Calculated properties

Crystal	Case	Theory	Remark	Result
bare Co(0001) surface	surface Co atom (bonded to 9 Co, and to O of the adsorbate; 0.1 Å above the adsorbate-free surface's top heavy atom; one of 2 alike) beside intact adsorbed acetylacetone (enol), coverage 1.19 per nm²	RPBE ΔSCF on r2SCAN+rVV10 geometries	its lab check passed, but had no case like this; about the mean of a spin-split line	Co 2p3/2 chemical shift referenced to the substrate's own Co 2p3/2 line -0.20 eV
CoSi₂(111) (bare, Si-Co-Si termination)	Co atom (in C4CoO4; bonded to 4 C, and to Si of the surface; Co-C 1.76 to 1.83 Å, Co-surface Si 2.46 Å) of reacted Co2(CO)8 (split into 2 × C4CoO4 (on Co and Si)), coverage 0.91 per nm²	PBEsol ΔSCF on r2SCAN+rVV10 geometries	its lab check passed, but had no case like this; other products may be lower; less sure for a transition metal in a compound	Co 2p3/2 chemical shift referenced to the substrate's own Co 2p3/2 line 1.64 eV
clean (110)-oriented RuAl surface	Co atom (bonded to 7 C, and to 2 Al of the surface) of intact adsorbed CoCp(CO)2, coverage 1.00 per nm²	PBEsol ΔSCF on r2SCAN+rVV10 geometries	not checked against measurements; less sure for a transition metal in a compound	core-level Co 2p3/2 binding-energy shift (relative to Co bonded to 7 C in gaseous CoCp(CO)2, after adding the adsorbate-free surface's work function) -2.57 eV
Ir(111) with a quarter monolayer of O adsorbed at fcc hollows in a (2×2) pattern	Co atom (in C6H5CoO; bonded to 6 C, and to 2 Ir of the surface) of reacted CoCp(CO)2 (split into C6H5CoO (on Ir) and CO (on Ir)), coverage 0.98 per nm²	r2SCAN ΔSCF on r2SCAN+rVV10 geometries	not checked against measurements; other products may be lower; less sure for a transition metal in a compound	core-level Co 2p3/2 binding-energy shift (relative to Co bonded to 7 C in gaseous CoCp(CO)2, after adding the adsorbate-free surface's work function) -1.87 eV; initial-state part of the Co 2p3/2 shift (relative to Co bonded to 7 C in gaseous CoCp(CO)2, after adding the adsorbate-free surface's work function) 1.36 eV; final-state (screening) part of the Co 2p3/2 shift (relative to Co bonded to 7 C in gaseous CoCp(CO)2, after adding the adsorbate-free surface's work function) -3.23 eV